AlTi [P4/mmm], L1_0 structure, uniaxial strain normal to (100), lateral lattice fixed by PBEsol (remark: past the first instability in r2SCAN) -> tensile Cauchy stress σ at a strain of 21% 23.3 GPa, tensile Cauchy stress σ at a strain of 24% 24.1 GPa, tensile Cauchy stress σ at a strain of 27% 24.4 GPa, tensile Cauchy stress σ at a strain of 30% 24.3 GPa, tensile Cauchy stress σ at a strain of 33% 24.0 GPa, tensile Cauchy stress σ at a strain of 36% 23.5 GPa
aqueous Ge-O scission with HF as the etching species (Ge(OH)$_{3}$-OGe(OH)$_{3}$ cluster for GeO$_{2}$), 1 additional explicit water molecule(s), etchant 1 mol/L, associative pathway by LC-ωPBE-D3(BJ)/SMD//B3LYP-D4 (remark: this method missed its lab check) -> Gibbs free energy of the reactant complex relative to the separated reactants at 25 °C 18.1 kJ/mol, activation free energy ΔG‡ from the isolated reactants to TS1 at 25 °C (H transfer with formation of the Ge-F bond) 40.2 kJ/mol, G$_{rel}$ of the 1st intermediate (adduct, T = 25 °C, referenced to separated reactants) 28.5 kJ/mol, ΔG of the second intermediate vs. separated reactants (adduct, 25 °C) 12.0 kJ/mol, ΔG‡ of TS3 (step with 2 H transfers) with respect to the separated reactants at 25 °C 37.6 kJ/mol, Gibbs free energy change for forming the third intermediate (adduct) from the isolated reactants at 25 °C 17.2 kJ/mol
amorphous indium-gallium oxide (1:2 In:Ga), O atom (neighbours Ga at 1.81 Å (which has 4 O), Ga at 1.89 Å (6 O), In at 2.03 Å (5 O); 2.52 Å from the defect) at an O vacancy (charge 0; the missing O was bonded to 2 In and 2 Ga; nearest metals Ga at 1.8 Å, In at 1.8 Å, Ga at 2.2 Å, In at 2.8 Å and Ga at 3.5 Å), smeared by 1 eV, energy axis anchored to the peak position measured for ZnO by r2SCAN with a full core hole (remark: such values missed their lab check; a learned potential made the glass; includes a lasting rearrangement of the glass) -> O K-edge onset energy (σ = 0.25 Mb) 532.10 eV, centre of gravity of the oxygen K-edge X-ray absorption spectrum over 528–548 eV 539.16 eV, photon energy of the 1st of 2 absorption maxima at the oxygen K edge 534.4 eV, absorption peak position E$_{peak}$ at the O K edge (peak 2 of 2) 538.8 eV
ordered Mg$_{0.5}$Zn$_{0.5}$O [Pmc2$_{1}$], zinc-site lithium, alloy with an ordered atomic arrangement by r2SCAN with HSE06 band edges + a polaron self-interaction correction (remark: this method missed its lab check on levels) -> 0–0 transition energy for electron capture starting from charge state 0 2.70 eV, relaxation energy for electron capture in charge state 0 0.83 eV, avg. phonon energy (e⁻ capture at q = 0) 56 meV, lower bound on the Huang–Rhys factor S for electron capture in charge state 0 14.8, classical barrier height E$_{b}$ for radiationless electron capture at defect charge 0 1.05 eV, photoluminescence linewidth at 300 K for recombination of a conduction-band electron with the defect in charge state 0 0.57 eV
O_i in the interfacial region of HfO$_{2}$ on Si(001), 0.5 Å into the amorphous HfO2 from interface 1, the upper (001) face of Si against HfO2, bonded to 1 Hf + 2 Si at charge 0, bonded to 1 Hf + 1 Si at charge -2 by HSE06 (remark: one site in one model; includes a wider rearrangement of the stack; its rebonding leaves an atom further out short of a bond; the defect moves or rebonds away from this site; not converged with the cell's size; this method missed its lab check) -> effective correlation energy U_eff at charge state -1 -4.44 eV
ordered ZnSe$_{0.25}$S$_{0.75}$ [P$\bar{4}$3m], chromium interstitial defect, alloy with an ordered atomic arrangement by r²SCAN (remark: a lower state may be missing) -> unpaired-electron count n$_{unp}$ at a net charge of +3 3, unpaired-electron count n$_{unp}$ at a net charge of +2 4, unpaired-electron count n$_{unp}$ at a net charge of +1 5, unpaired-electron count n$_{unp}$ at a net charge of 0 4, on-site magnetic moment of Cr in the +3 charge state, integrated over the PAW sphere 2.83 μB, on-site magnetic moment of Cr in the +2 charge state, integrated over the PAW sphere 3.37 μB
pristine (001) facet of monoclinic-phase HfO$_{2}$, ordered monolayer of the carboxylic acid C8H8O2 (R-COOH → RCOO* + H*, R = benzyl, H* on a surface anion), molecules packed at 2.53 per nm², 2 to a cell by BEEF-vdW on rev-vdW-DF2 geometries (remark: this kind of calculation missed its lab check; such changes were mostly too negative; the surface may rebuild to a lower form; includes a rearrangement of the surface) -> coating-induced vacuum level shift without band bending -1.44 eV
SiO$_{2}$(101) (α-cristobalite, OSiMe3: 2.4 nm⁻², OH: 2.4 nm⁻²), N atom (in a molecule with no bond to the surface; bonded to 2 C) of intact adsorbed 1,2,4-triazole, surface coverage 0.61 nm⁻² by HSE06 ΔSCF on r2SCAN+rVV10 geometries (remark: not checked against measurements; one of several forms of this termination) -> core-level N 1s binding-energy shift (relative to N bonded to 2 C in gaseous triazole) -0.97 eV
MoBr$_{4}$/SiH$_{3}$Cl thermal ALD process for MoSi$_{2}$ on Si-terminated hexagonal MoSi$_{2}$(10$\bar{1}$1), doses: 10 Pa for 2 s then 100 Pa for 10 s, with 5 s purges by a mean-field microkinetic model on r2SCAN+rVV10//rev-vdW-DF2 (worse than guessing on published processes) (remark: this model missed its lab check; growth from the precursor alone may be false; some by-products' volatility is assumed; saturation is unsure, as dense layers rebuild the surface; a dose's limit may be the assumed depth at some temperatures; near this end, the outcome rests on a by-product's vapour pressure, which is very unsure) -> highest temperature of the ALD window, scanned from 50 to 400 °C 400 °C
4H-SiC [P63mc], Ca on C's site, 4H polytype, hexagonal (h) C site, charge +3, 1 unpaired electron, Ca relaxed off the site, no free-carrier scattering, 1e20 defects/cm³, 300 K, relaxation-time approximation by r2SCAN + T-matrix and Boltzmann transport (remark: this method missed its lab check on dopants that give free carriers; the defect's scattering is probably a little low; leaves out scattering by the defect's spin or reorientation; may not be converged in the phonon mesh; rough, as its electronic state depends on the k-points) -> frequency below which phonons carry 50% of the heat 2.1 THz, phonon MFP at 50% thermal conductivity accumulation 1200 nm
bixbyite O$_{3}$Sc$_{2}$, diffusion of interstitial indium, path: the lowest for long-range travel, charge +1 by HSE06 (remark: a rival form or path lies close; not checked against measurements) -> migration volume ΔV$_{m}$ = ∂E$_{m}$/∂P 9.2 Å^3, lowest slope of migration energy vs. tensile biaxial strain in the (001) plane among hop orientations -126 meV/%, rate of change of the diffusion barrier with equibiaxial tensile strain in the (001) plane, highest value over orientations -109 meV/%, lower limit over orientations of the slope of hopping barrier versus tensile strain, uniaxial loading along [110] -91 meV/%, (∂E$_{m}$/∂ε)_max over orientations, uniaxial stress along [110], tension positive -5 meV/%
reaction Al(C2H5)2(acac)* → Al(C2H5)(acac)* + C2H5* on Al-terminated Ni2Al3(10-11), acac: acetylacetonate by harmonic transition-state theory on RPBE//rev-vdW-DF2 -> log10 k$_{fwd}$ (s⁻¹) at 200 °C 7.2, log10 k$_{fwd}$ (s⁻¹) at 300 °C 8.0, log10 k$_{fwd}$ (s⁻¹) at 400 °C 8.6, log10(k$_{rev}$/s⁻¹) at 300 °C, per site at unit coverages 2.5, log10 of the fraction of gas-phase collisions with the surface that lead to reaction at 300 °C -5.3